Calculated properties

compound; space group; measured; method; enthalpy of formation [eV atom⁻¹]
K3 Nb3 O14 V2; P-3m1, No. 164; -; r2SCAN meta-GGA; -2.65
15R-ZnS; R3m, No. 160; ZnS (F-43m): formation enthalpy = -205.98 kJ/mol, or -1.0674 eV/atom (298 K, more stable of two crystalline forms); DFT (PBE); -0.82
Sr2InNbO6; Fm-3m; -; r²SCANh; -2.87
Ca4 Mg1 Sb4; Cmce, No. 64; -; r²SCAN+rVV10; -1.02